DFT results

With G0W0 with spin-orbit coupling, we obtain for AgCs2TaTe4 (Fddd) a calculated E_g of 2.61 eV.
Calculations on GeSiTe3 (P-31m) with hybrid DFT (HSE06) yield a calculated E_g of 0.00 eV.
Calculations on Bi2Ca4O (I4/mmm) with DD-r²SCANH with spin-orbit coupling yield a calculated E_g of 1.12 eV.
Calculations on BiIn7O28Si8 (C2) with DD-RSH-CAM with spin-orbit coupling yield a calculated E_g of 5.67 eV.
With hybrid DFT (HSE06), we obtain for AgAsCdO4 (Pnma) a calculated E_g of 2.42 eV.
Calculations on PtGeS (Pca21) with hybrid DFT (HSE06) yield a calculated E_g of 1.38 eV.
With DD-RSH-CAM with spin-orbit coupling, we obtain for CdMg3Se4 (P-43m) a calculated E_g of 3.67 eV.
With hybrid DFT (HSE06), we obtain for O7Rb2Tl2V2 (P-3m1) a calculated E_g of 3.29 eV.
Calculations on Sb3AsTe3 (R-3m) with hybrid DFT (HSE06) (remark: without spin-orbit coupling) yield a calculated E_g of 0.00 eV.
Calculations on orthorhombic F3Y (Pnma) with DFT (r2SCAN) yield a calculated E_g of 8.67 eV.
Calculations on AlBaPd (Pbcm) with DFT (r2SCAN) yield a calculated E_g of 0.00 eV.
With hybrid DFT (HSE06), we obtain for O8Rb3Ta (I-42m) a calculated E_g of 5.45 eV.
Calculations on zincblende GaSb with r²SCAN+rVV10 yield a calculated E_g of 0.48 eV. Experimentally, GaSb (F-43m) has a band gap of 0.72 eV (cubic, 300 K).
With hybrid DFT (HSE06), we obtain for MgNiGe (Pnma) a calculated E_g of 0.00 eV.
With hybrid DFT (HSE06), we obtain for AuBi3Se2 (P-3m1) a calculated E_g of 0.00 eV.
Calculations on CaO5Sn2 (Cmcm) with hybrid DFT (HSE06) yield a calculated E_g of 3.29 eV.